Simulation summary

Within rev-vdW-DF2 with spin-orbit coupling, 3-layer WS₂ with AbA CaC AcA stacking (sites labeled bottom to top, uppercase for anions and lowercase for cations) (remark: not checked against measurements) is found to have a mean electrostatic potential at layer 2's atoms minus layer 1's (from the bottom) of 67.6 mV and a mean electrostatic potential at layer 3's atoms minus layer 2's (from the bottom) of -8.2 mV.
a 3-layer stack of H-MoTe2 in AbA BcB CbC stacking (sites labeled bottom to top, uppercase for anions and lowercase for cations) was studied in rev-vdW-DF2 (remark: not checked against measurements), where its mean electrostatic potential at layer 2's atoms minus layer 1's (from the bottom) equals -45.4 mV and its mean electrostatic potential at layer 3's atoms minus layer 2's (from the bottom) equals -11.3 mV.
Within rev-vdW-DF2, a 5-layer stack of WSe2 in AbA BcB CaC AbA BaB stacking (sites labeled bottom to top, uppercase for anions and lowercase for cations) (remark: not checked against measurements) is found to have a mean electrostatic potential at layer 2's atoms minus layer 1's (from the bottom) of -42.6 mV, a mean electrostatic potential at layer 3's atoms minus layer 2's (from the bottom) of -53.3 mV, a mean electrostatic potential at layer 4's atoms minus layer 3's (from the bottom) of -52.7 mV and a mean electrostatic potential at layer 5's atoms minus layer 4's (from the bottom) of -10.8 mV.
Within rev-vdW-DF2, AbA CaC AbA CaC AbA-stacked 5-layer MoS₂ (sites labeled bottom to top, uppercase for anions and lowercase for cations) (remark: not checked against measurements) is found to have a mean electrostatic potential at layer 2's atoms minus layer 1's (from the bottom) of 70.1 mV, a mean electrostatic potential at layer 3's atoms minus layer 2's (from the bottom) of -60.1 mV, a mean electrostatic potential at layer 4's atoms minus layer 3's (from the bottom) of 60.1 mV and a mean electrostatic potential at layer 5's atoms minus layer 4's (from the bottom) of -70.1 mV.
Within optB86b-vdW, a 5-layer stack of BN in Ab Bc Ab Bc Ab stacking (sites lettered from the bottom, anions in capitals) (remark: not checked against measurements) is found to have a mean electrostatic potential at layer 2's atoms minus layer 1's (from the bottom) of 157.0 mV, a mean electrostatic potential at layer 3's atoms minus layer 2's (from the bottom) of -133.0 mV, a mean electrostatic potential at layer 4's atoms minus layer 3's (from the bottom) of 133.0 mV and a mean electrostatic potential at layer 5's atoms minus layer 4's (from the bottom) of -157.0 mV.